Computed values

Sc3AsSeS in Imm2 by PBEsol -> elastic Debye temperature 432.9 K
ordered Ti<sub>2</sub>Al<sub>0.5</sub>Ga<sub>0.5</sub> in Cmmm by r2SCAN -> volume 16.4 Å³ per atom
C6H2Cl2O4 in P21/c, at 6 GPa by PET-OMat-S+D3(BJ) (machine-learned potential) (remark: without LO-TO splitting) -> highest zone-center phonon frequency 2636 cm⁻¹
Cu<sub>2</sub>FeSiS<sub>4</sub> in Pmn2<sub>1</sub>, spins 90° spiral by HSE06 (remark: doubtful) -> energy relative to the parallel start -10.17 meV per Fe atom
CoPt<sub>2</sub>Ni<sub>3</sub>Si<sub>6</sub> in P4mm, -1% uniaxial strain along [110] by PBEsol -> volume 12.3 Å³ per atom
SrCuO2 in Cmcm, +3.38% shear strain between [001] and [100] by PBEsol -> density of states within about 0.2 eV of the Fermi level 0.170 states/eV per atom, energy relative to the unstrained cell 1.752 meV/atom, shear stress 1.177 GPa
Sr<sub>2</sub>LaTaO<sub>6</sub> in R-3 by HSE06 -> density 6.456 g/cm³, mean distance to the nearest neighbour 2.137 Å, lattice constant a 6.052 Å, lattice constant c 14.38 Å, mean distance from the Sr site to its 6 nearest neighbours 2.628 Å
Ga<sub>3</sub>B<sub>2</sub>SbN<sub>3</sub>As<sub>3</sub> in P31m by MACE-MPA-0 (machine-learned potential) (remark: without LO-TO splitting) -> highest zone-center phonon frequency 560 cm⁻¹
rock-salt CdS, +1.2% biaxial strain in the (111) plane by SCAN+rVV10 -> theoretical smallest direct gap 2.108 eV [lab value: unstrained CdS (P63mc): band gap = 2.42 eV (bulk)]
C<sub>8</sub>H<sub>12</sub>S<sub>4</sub> in P-1, at 1.5 GPa by r2SCAN+D4 -> theoretical smallest direct gap 1.666 eV
BaPbHf2O6 in Fm-3m by HSE06+BSE -> refractive index at 589 nm with excitons 2.460
IrTe<sub>6</sub>I<sub>3</sub> in R-3c by rev-vdW-DF2 -> theoretical band gap 0.72 eV